First-principles data

When a defect pair of interstitial hydrogen and substitutional gallium on the hafnium site in HZO [Pc] (polar orthorhombic phase, Hf and Zr in alternate (001) planes, charge +1, spin 1/2, about C1 symmetry, nucleus: Zr with 7 O at 2.04 to 2.28 Å, 2.14 Å from the atom with the most spin) is calculated with PBEsol on HSE06 geometries (remark: a lower, rearranged state exists; the isotropic part is numerically unsure by about 3 MHz; the isotropic part lacks core polarization), the isotropic hyperfine parameter a for zirconium-91 is 5.89 MHz.

We ran DD-PBE0 on HSE06 geometries on a defect pair of an oxygen vacancy defect and substitutional magnesium on the zirconium site in baddeleyite (zirconium dioxide) (charge +1, spin 1/2, on the O site with 3 Zr at a mean 2.09 Å, about C1 symmetry, nucleus: Zr with 7 O at 2.05 to 2.31 Å, 2.31 Å from the atom with the most spin) (remark: this charge is never the stable one; the isotropic part is numerically unsure by about 3 MHz; the isotropic part lacks core polarization) and found that its isotropic hyperfine parameter a for zirconium-91 is 8.17 MHz.

When Nb on Hf's site next to Zr on Hf's site in monoclinic HfO2 [P21/c] (charge -1, spin 1, about C1 symmetry, nucleus: Zr with 7 O at 1.99 to 2.28 Å, part of the defect, 3.92 Å from the atom with the most spin) is calculated with DD-PBE0 on HSE06 geometries (remark: hardly checked against measurements for such a metal; the isotropic part is numerically unsure by about 3 MHz; the isotropic part lacks core polarization), the isotropic hyperfine parameter a for zirconium-91 is 1.38 MHz.